First-principles data

Within HSE06 on r²SCAN geometries, an H atom (of a hydroxyl; nearest O at 0.967 and 2.77 Å; its O has Zn at 1.95 Å (which has 4 O), Zn at 2.03 Å (4 O)) at interstitial H (charge -1; as a hydroxyl; nearest metals Zn at 2.5 Å, Zn at 2.5 Å, Zn at 3.3 Å, Zn at 3.4 Å and Zn at 3.6 Å) in amorphous Ga-Zn-O with Ga:Zn = 1:5 (remark: such values missed their lab check, which had only other elements; a learned potential made the glass; it may ionize in a larger cell; metals trap two of the electrons, and in HSE06 such forms are almost never as stable as charge +1) is found to have a C_Q (e²qQ/h) of ²H of 0.303 MHz and a quadrupolar asymmetry of 0.07.

Within LAK on r²SCAN geometries, an H atom (neighbours Zn at 1.71 Å (which has 3 O), In at 1.97 Å (5 O); nearest O at 2.79 and 2.79 Å) at an O vacancy holding one H (charge +1; as H on metal; the missing O was bonded to 2 In, 1 Ga and 1 Zn; nearest metals Zn at 2.0 Å, In at 2.2 Å, In at 2.3 Å, Ga at 2.5 Å and In at 3.3 Å) in amorphous In-Ga-Zn-O (In:Ga:Zn = 1:2:1) (remark: such values missed their lab check, which had only other elements; a learned potential made the glass) is found to have a C_Q (e²qQ/h) of ²H of 0.042 MHz and a quadrupolar asymmetry of 0.80.